Simulation summary

formula	system	functional	remark	result
coherent interface of W(001) with TiN(001)	commensurate 1:1 interface supercell, rotated 0°, TiN strained 5.9%/5.9%	r2SCAN+rVV10	the same calculation in r2SCAN missed its lab check; an idealized interface; the partner is strained, as a thick film wouldn't be; a lower structure may exist	work of adhesion 6.16 J/m²
MnP-type NiSi(010) / CsCl-type NiAl(110) junction	stacking from bottom to top, 3:8 coincidence cell, strain ≤ 2.8%, close-packed rows rotated by 6° from one crystal to the next	r²SCAN	this method missed its lab check; an idealized interface; a lower structure may exist	work of adhesion (between the lower NiSi and the upper NiAl) 2.62 J/m²
coincidence interface of Cu(111) with Mo(110)	commensurate 10:8 supercell, rotated 5.3°, with Mo strained 0.3%/-1.7%	GGA-PBEsol	the same calculation in r2SCAN missed its lab check; an idealized interface	work of adhesion 3.83 J/m²
bcc W(110) / 3 atomic planes of Ta-terminated rock-salt TaN(111) / fcc Cu(111) junction	layers named in order from the bottom, domain matching 10:9:12 in surface cells, strain within 4.1%, close-packed rows offset in azimuth by 0° then 29° relative to the preceding layer	r²SCAN	this method missed its lab check; an idealized interface	work of adhesion (between the lower W and the TaN) 6.51 J/m²; work of adhesion (between the TaN and the upper Cu) 3.96 J/m²
coincidence interface of tetragonal MoSi2(110) with N-terminated wurtzite AlN(000-1)	commensurate 4:9 interface supercell, rotated 0.1°, AlN strained -2.8%/-3.1%	r²SCAN	this method missed its lab check; an idealized interface; a lower structure may exist	work of adhesion 3.94 J/m²; work of separation (each face keeping its interfacial atoms) 4.96 J/m²
C49 ZrSi2(001) / 7 atomic planes of N-terminated rock-salt TiN(111) / C49 ZrSi2(001) junction	layers named in order from the bottom, domain matching 4:15:4 in surface cells, strain within 3.8%, close-packed rows offset in azimuth by 5° then 5° relative to the preceding layer	RPBE	the same calculation in r2SCAN missed its lab check; an idealized interface; a lower structure may exist	work of adhesion (between the TiN and the upper ZrSi2) 2.15 J/m²
Ru(0001) (A3)/Rh(111) (A1) heterojunction	listed from the bottom up, strained by up to 0.3%, each crystal's close-packed rows turned from the last one's by 22°	RPBE	the same calculation in r2SCAN missed its lab check; an idealized interface	work of adhesion (between the lower Ru and the upper Rh) 3.76 J/m²
Ir/Ti/Ir via interface, fcc Ir(111) on both sides, with 7 atomic planes of hcp Ti(0001)	written from the bottom layer up, lattice-matched with 16:13:16 surface cells, strains up to 1.8%, close-packed rows misoriented by 14° at the lower interface and 14° at the upper, upper lead a twin of the lower	RPBE	the same calculation in r2SCAN missed its lab check; an idealized interface	work of adhesion (between the Ti and the upper Ir) 4.87 J/m²
bcc/hcp Ta(110)/Ru(0001) heterointerface	stacking from bottom to top, 9:11 coincidence cell, strain ≤ 0.1%, close-packed rows rotated by 5° from one crystal to the next	r²SCAN	this method missed its lab check; an idealized interface	work of adhesion (between the lower Ta and the upper Ru) 5.36 J/m²
the coincidence interface of Si-terminated NiSi2(111) with O-terminated α-quartz SiO2(0001)	matched at 7:4 surface cells, rotated by 19.1°, SiO2 strained by 2.4% and 2.4%	GGA-PBEsol	the same calculation in r2SCAN missed its lab check; an idealized interface; a lower structure may exist; the partner has distorted; the bare oxygen-rich face may have a lower form	work of adhesion 4.69 J/m²; work of separation (each face keeping its interfacial atoms) 5.27 J/m²
interface between NaCl-type ZrN(001) and fcc Rh(111)	stacking from bottom to top, 3:5 coincidence cell, strain ≤ 1.2%, close-packed rows rotated by 14° from one crystal to the next	GGA-PBEsol	the same calculation in r2SCAN missed its lab check; an idealized interface	work of adhesion (between the lower ZrN and the upper Rh) 2.63 J/m²
hcp Ru(0001) / B20 CoSi(001) junction	stacking from bottom to top, 15:5 coincidence cell, strain ≤ 1.2%, close-packed rows rotated by 3° from one crystal to the next	GGA-PBEsol	the same calculation in r2SCAN missed its lab check; an idealized interface	work of adhesion (between the lower Ru and the upper CoSi) 4.03 J/m²
coincidence interface of Mo(110) with N-terminated WC-type TaN(0001)	commensurate 15:14 interface supercell, rotated 0.4°, TaN strained 1.4%/-0.7%	RPBE	the same calculation in r2SCAN missed its lab check; an idealized interface; the parted face is only metastable	work of adhesion 4.15 J/m²; work of separation (each face keeping its interfacial atoms) 4.54 J/m²
the hcp Ti(0001) / bcc Mo(110) junction	the lowest in energy of 3 small samples, listed from the bottom up, matched at 14:15 surface cells, strained by up to 0.7%, close-packed rows parallel, with about 25% of the atoms exchanged at random between the two interfacial planes	r²SCAN	this method missed its lab check; the mixing is imposed, and needn't be stable	work of adhesion (between the lower Ti and the upper Mo, including the energy of unmixing) 5.14 J/m²
N-terminated (111) interface of NaCl-structure TaN with (111)-oriented FCC Al	stacking from bottom to top, 13:16 coincidence cell, strain ≤ 0.4%, close-packed rows rotated by 14° from one crystal to the next	r²SCAN	this method missed its lab check; an idealized interface	work of adhesion (between the lower TaN and the upper Al) 1.45 J/m²
the fcc Cu(111) / B20 RhSi(001) junction	listed from the bottom up, matched at 15:4 surface cells, strained by up to 2.4%, each crystal's close-packed rows turned from the last one's by 6°	GGA-PBEsol	the same calculation in r2SCAN missed its lab check; an idealized interface	work of adhesion (between the lower Cu and the upper RhSi) 2.47 J/m²